Calculated properties

1. CsLiCu2Br4 (I222): DFT-PBEsol bulk modulus 10 GPa
2. hexagonal ZrNi2Cu3 (P6/mmm): PET-OMat-S (machine-learned potential) bulk modulus 149 GPa
3. tetragonal ScTaAg (P4/nmm): DFT-PBEsol bulk modulus 111 GPa
4. orthorhombic Rh3AsP (I2_12_12_1): PET-MAD-S 1.6 (machine-learned potential) bulk modulus 193 GPa
5. tetragonal Ni3In (I4/mmm): hybrid DFT (HSE06) bulk modulus 166 GPa
6. rhombohedral ordered Sr0.25Ba0.75S (R-3m): DFT-PBEsol bulk modulus 48 GPa
7. triclinic CsSnGaF6 (P1): hybrid DFT (HSE06) bulk modulus 17 GPa
8. Hf3NbCN3 (Pmm2): DFT-PBEsol bulk modulus 283 GPa
9. orthorhombic Li2TiO3 (Imm2): PET-MAD-S 1.6 (machine-learned potential) bulk modulus 114 GPa
10. cubic NbNiSn (F-43m): MACE-MPA-0 (machine-learned potential) bulk modulus 168 GPa
11. orthorhombic Zr2Si3C5 (Imm2): PET-OMat-S (machine-learned potential) bulk modulus 173 GPa
12. Hf4GaGeC2 (P-6m2): DFT-PBEsol bulk modulus 158 GPa